rev-vdW-DF2 gives O substituting for one Sc atom at a depth of 0.2 Å in Al/Sc-terminated Al3Sc(111) (O displaced from the lattice site after relaxation) (remark: this method missed its lab check on pure metals; metastable, as a structure with a displaced host atom lies lower) a substitution energy (O taken from gaseous H2O minus H2, Sc returned to solid Sc) of 0.44 eV and a segregation energy (from the like site 4.9 Å deep, negative if this site is favored) of -1.24 eV.